compound, case, functional, remark, "N vibrational frequency (lower of two transverse modes, frozen lattice) [1/cm]", higher frequency of the two N modes orthogonal to the reaction coordinate in a rigid host [1/cm]
TS geometry for migration of atomic nitrogen into the ScSi(010) surface terminated by Sc, "axes c < a < b, the most weakly bound atom of an adsorbed layer of 10.3 N atoms/nm² (6 per cell), with the others left on the surface, between its most stable site up to 2.15 Å deep and that 2.15 to 4.3 Å deep", rev-vdW-DF2, -, 442, 633
the transition state for diffusion of N into the Si-terminated MnP-type RhSi(011) surface, "axes b < a < c, the most weakly bound atom of an adsorbed layer of 5.1 N atoms/nm² (4 per cell), with the others left on the surface, between its most stable site on the surface and that up to 2.15 Å deep", rev-vdW-DF2, the saddle leads to a state with another adatom moved, 403, 480